First-principles data

According to PBEsol, ordered HgSe$_{0.5}$Te$_{0.5}$ in P3m1 (+2.4% uniaxial strain along [11-20]) has a volume of 32.0 Å³ per atom.